Simulation summary

GaSb, Ti-on-Ga substitution / r2SCAN+rVV10 / distance from the Ti atom to its nearest neighbour, Sb (charge +1): 2.69 Å / displacement of the Ti atom from the lattice site (charge +1): 0.15 Å / distance from the Ti atom to its nearest neighbour, Sb (charge 0): 2.70 Å / displacement of the Ti atom from the lattice site (charge 0): 0.17 Å / distance from the Ti atom to its nearest neighbour, Sb (charge -1): 2.69 Å / displacement of the Ti atom from the lattice site (charge -1): 0.06 Å